r2SCAN gives the (110) surface of Zn2SeS [P-4m2] a specific surface energy of 0.66 J m-2.
PBEsol gives Sn2Fe3 [R-3m, rhombohedral] a ΔE_f of -0.01 eV per atom.
the RPA on a reaction (on r2SCAN's orbitals) gives α-Fe2O3 [R-3c] (reaction: anode_Li) a RPA-calculated mean Li half-cell voltage on discharge to 0.05 V of 1.65 V.
r2SCAN gives Mg5GdSb4 [P-3m1, trigonal] a mean atomic volume of 26.9 Å³/atom.
r2SCAN gives Os4Lu3Si13 [Pm-3n, cubic] a shear modulus G of 96 GPa and an E of 238 GPa.
r2SCAN gives Ni15NbSb4 [C2/m, monoclinic] a compression modulus of 194 GPa.
PBEsol+DMFT at 600 K with a fixed double counting, paramagnetic predicts that CoFe2Ge [F-43m, cubic] (double counting: fixed, bands: pbesol, kelvin: 600) has a DMFT spectral gap in the paramagnetic state of 0.0 eV, a long-lived local magnetic moment (DMFT) of 2.49 μ_B and a maximum instantaneous local moment along a single axis (DMFT) of 2.71 μ_B.
r2SCAN predicts that an AuY3(011) slab [Pnma, orthorhombic] has a specific surface energy of 1.13 J m-2.
r2SCAN gives Ca3Pd [Pnma] a magnetic moment of 0.00 μB per atom.
HSE06+D3 predicts that tavorite-type LiVPO4F has a mean atomic volume of 10.6 Å³/atom.
r2SCAN gives Hf3Si2 [P4/mbm, tetragonal] a magnetic moment of 0.00 μB per atom.
Experiment gives RhTi (phase not stated) a formation enthalpy of -143 kJ/mol (calorimetry at 1400 K, high-temperature mixing calorimetry). r2SCAN+rVV10 predicts that L10 RhTi has a ΔE_f of -0.79 eV per atom.
r2SCAN predicts that a B19 CdAu(011) slab [Pmma, orthorhombic] has a specific surface energy of 0.70 J m-2.
Experiment gives Sr3Al2As4 (C2/c) a density of 4.259 g/cm³ (monoclinic, 200 K, from X-ray cell). r2SCAN+rVV10 gives Sr3Al2As4 [C2/c] a D_calc of 4.27 g/cm3, an E_compound − E_competing phases of -42 meV atom⁻¹ and a cohesive energy of the solid of 4.01 eV per atom.
r2SCAN predicts that ZnRb3H5 [I4/mcm, tetragonal] has a shear modulus G of 11 GPa and an E of 26 GPa.
r2SCAN gives an Al2CuMn(213) slab [I4/mmm, tetragonal] a specific surface energy of 1.41 J m-2.